First-principles data

formula	system	method	remark	¹⁷O Fermi contact term [MHz]	smallest-magnitude principal value of the ¹⁷O hyperfine tensor [MHz]	¹⁷O hyperfine tensor eigenvalue of second-largest magnitude [MHz]	largest-magnitude ¹⁷O A-tensor principal component [MHz]
InGaZnO4 in a low-density amorphous state at 5.53 g/cm³	O atom (neighbours Ga at 1.84 Å (which has 4 O), Ga at 1.86 Å (3 O), In at 2.30 Å (6 O); 2.48 Å from the defect) at an O vacancy (charge +1; the missing O was bonded to 2 Ga and 3 Zn; nearest metals Ga at 1.6 Å, Zn at 2.3 Å, Zn at 2.4 Å, Ga at 2.4 Å and Zn at 2.4 Å)	r2SCAN meta-GGA	not checked against measurements; a learned potential made the glass; this form is never the stable one in HSE06	-59.8	-47.3	-47.6	-84.5